First-principles data

MgCd4ZnS6 [#156] | PW91 | CBM effective mass 0.16 m_0